HfMnGe (hafnium manganese germanide) (space group P-62m, no. 189) by r²SCAN => volume 16.6 Å³ per atom
BaScF5 (space group C2/c) by r²SCAN => electronic permittivity by r2SCAN 2.59
Lu2CoGa4Ge2 (lutetium cobalt gallium germanide) (space group I4/mmm, no. 139) by r²SCAN => shear modulus 57 GPa, Young's modulus 144 GPa
La4BiS3 (lanthanum bismuth sulfide) (space group I4/mmm, no. 139) by r2SCAN+rVV10 => net magnetic moment 0.00 μB per atom
Cs24Cr7WO28 (space group P1) by HSE => calculated band gap 2.18 eV
barium tritelluride (BaTe3) (space group P-421m, no. 113), (110) surface by band alignment in G0W0 (on r2SCAN's bands) => ionisation energy by G0W0 4.09 eV, electron affinity by G0W0 2.44 eV
intermetallic TaMo (space group Cmmm, no. 65) by r²SCAN => formation energy -0.10 eV per atom
intermetallic TiNbGa (space group P63/mmc, no. 194), (11-20) surface, slab: large by RPBE => adsorption energy of F by RPBE -2.003 eV
MnAm2N3 (space group Immm) by r²SCAN => largest atomic moment 5.31 μB, magnetisation 1.17 T, size of the spin polarisation at Fermi level 99 %, lead of parallel spins over the best other order -20 meV per magnetic atom
intermetallic SrMgCu4 (space group F-43m, no. 216), (110) surface by r²SCAN => surface energy 0.87 J/m²
CaV3O5 (calcium vanadium oxide) (space group Cmcm, no. 63) by r²SCAN => bulk modulus 179 GPa
Bi12NiTa3O28 (space group P1) by r²SCAN (remark: the magnetic order is undecided) => largest atomic moment 0.25 μB, magnetisation 0.02 T, lead of parallel spins over the best other order 0.0 meV per magnetic atom